We ran HSE06 ΔSCF on r2SCAN+rVV10 geometries on a C atom (in C5H7O2; bonded to 3 H and C; one of 2 alike) of reacted acetylacetone (enol) (split into C5H7O2 (on Al) and H (on O)) on bare a-Al2O3 surface (adsorbate coverage of 0.90 per nm²) (remark: one small patch, and a learned potential made the glass; other products may be lower) and found that its core-level C 1s binding energy (from the vacuum level of the adsorbate-free surface, calibrated to one measured line) is 291.33 eV.